DFT results

## reaction Ni(tmeda)Cl2* → Ni(CH3N(CH2)CH2CH2N(CH3)CH3)Cl2* + H* on Ni/Si-terminated NiSi(111) precovered with 2.6 N(CH3)2 per nm², 1.54 nm² cell, tmeda: tetramethylethylenediamine
r2SCAN+rVV10//rev-vdW-DF2 results
remark: the same calculation in rev-vdW-DF2 missed its lab check on clean surfaces' barriers; an adsorbed state may be short-lived; the barrier may be too low, as DFT didn't follow the whole path; may be bound too weakly, as this method favours another spin
activation barrier from the adsorbed reactant: 1.03 eV